Computed values

formula & symmetry & case & theory & remark & result \\
\hline
amorphous SiO2 with 4.1 OH per nm² & - & reaction O-H* + O-Hf(C5H5)(NMe2)2* → (O)2Hf(C5H5)(NMe2)* + HNMe2 (later ligand exchange; following O-H* + HfCp(NMe2)3 → O-Hf(C5H5)(NMe2)2* + HNMe2; the grafted Hf is bonded to one O of the surface), 1.45 nm² cell & r2SCAN+rVV10 & not checked against measurements; one patch of a glass that a learned potential made & E_rxn to fully separated products 0.09 eV; reaction energy with products still adsorbed -0.51 eV; desorption energy of the gas-phase product 0.60 eV \\
F substitutional at the S site of freestanding single-layer 2H-MoS₂ & - & - & dielectric-dependent range-separated hybrid r2SCAN & - & maximum stable charge state 1 e; lowest stable charge state -1 e \\
pseudomorphic Cu on graphene & - & 3 atomic layers & r2SCAN+rVV10 & - & vacuum level relative to the Fermi level 5.05 eV; shortest distance between the first layer and substrate C atoms 3.33 Å; Bader charge q per atom, first atomic layer -0.02 e; absolute Hirshfeld spin moment per atom of the top layer 0.00 Bohr magnetons; top-layer d-band centroid relative to the Fermi energy -2.72 eV \\
bixbyite In2O3 & Ia-3 & Fe migration by the interstitial mechanism, path: the lowest for long-range travel, charge +2 & GGA-PBEsol & a rival form or path lies close; the supercell may bias an open shell's anisotropy; not checked against measurements & lowest principal value of the migration dipole tensor, P_saddle − ⟨P_ground⟩ with the ground state averaged over its orientations (positive when it dilates the lattice) 2.1 eV; intermediate principal component of the activation elastic dipole, saddle point minus orientation-averaged ground state (positive if it expands the crystal) 4.4 eV; maximum eigenvalue of the elastic dipole difference P_saddle − ⟨P_gs⟩, with ⟨ ⟩ the average over orientations (positive = expansive) 7.1 eV \\
hexagonal lanthanum oxide & P3̄m1, trigonal & molybdenum on the lanthanum site & HSE & the carriers may be the host's own; a charge may not be stable & most positive stable charge state 4 e \\
gaseous Ti(allyl)Cl3 & - & name: (allyl)trichlorotitanium & ωB97M-V without VV10//ωB97X-D3(BJ) & not checked against measurements & α_iso (static, electronic) 17.4 Å³ \\
ferroelectric orthorhombic hafnium oxide & - & fluorine-hydrogen pair (F_{O}–Hᵢ), most favourable atomic arrangement for each defect charge & HSE & the pair may not be bound; not checked against measurements & relaxation volume of the defect with charge +2, electron chemical potential at the VBM 3.2 Å³; relaxation volume of the defect with charge +2, electron chemical potential at the CBM 6.0 Å³; sensitivity of the defect formation energy to biaxial tensile strain in the (001) plane, charge state +2, electron chemical potential at the VBM -54 meV/%; strain sensitivity of the charged-state formation energy at the VBM, q = +2, uniaxial tensile stress along [100], signed per unit tensile strain -60 meV/% \\
Ga2O3 & C2/m & β-gallia-type structure, axes b < c < a, β = 104°, in hydrostatic tension & r²SCAN & not checked against measurements; approximate; only a few wavevectors were tested & ideal strength (true stress, limited by elastic instability) 15.4 GPa; mean engineering linear strain ε_c at which the lattice first becomes unstable 3.6 % \\
wurtzite AlN & P63mc & As on N's site, in the growth that favours it most, with chemical potentials relative to the elements of -1.25 eV for As and -3.26 eV for N & r2SCAN with HSE06 band edges & an unsure finite-size correction; not checked against measurements & energy of formation for net charge +6 with the electron chemical potential at the VBM 0.62 eV; energy of formation for net charge +4 with the electron chemical potential at the VBM 1.18 eV; energy of formation for net charge +3 with the electron chemical potential at the VBM 1.15 eV \\
bcc Mo asymmetric Σ75 (3 4̄ 0)/(2 1̄1 10) GB, 52.2° misorientation, with interstitial C & - & site 133 of 140, sorted from most to least stable with an ML potential, 0.67 solute atoms nm⁻² & LAK + Landauer transport & the same calculation in r2SCAN missed its lab check on pure metals' clean boundaries & excess specific resistance relative to the clean boundary 0.019 fΩ m²; resistance-area product 1.02 fΩ m²; electron reflection coefficient R (mean), (3 4̄ 0) side incidence 54.0 %; electron reflection coefficient R (mean), (2 1̄1 10) side incidence 53.3 %; area-normalised Landauer conductance, G/A 0.5270 ×10¹⁵ S/m² \\
an adlayer of PF3 on Co(0001) & - & 0.85 nm² cell & rev-vdW-DF2 & - & eΦ at an adsorbate coverage of 1.2 per nm² 5.41 eV; mean Bader charge per adsorbate at 1.2 per nm² -0.12 e; eΦ at an adsorbate coverage of 2.4 per nm² 5.54 eV; mean Bader charge per adsorbate at 2.4 per nm² -0.10 e; eΦ at an adsorbate coverage of 3.5 per nm² 5.64 eV; mean Bader charge per adsorbate at 3.5 per nm² -0.09 e \\
Gd-doped polar orthorhombic Hf₀.₅Zr₀.₅O₂ (Pca2₁) with Gd on 6.25% of cation sites and charge-compensating vacancies on 1.56% of O sites & - & (001) thin film, in-plane biaxial strain -1%, one Hf₁₅Zr₁₅Gd₂O₆₃ quasirandom supercell, homogeneous ferroelectric switching with the path passing through the tetragonal polymorph & r²SCAN & the same calculation in r2SCAN+rVV10 missed its lab check; real films switch at far lower fields & E_c,int from the path's maximum slope, forward direction 10.7 MV/cm; E_c,int from the path's maximum slope, backward direction 6.8 MV/cm \\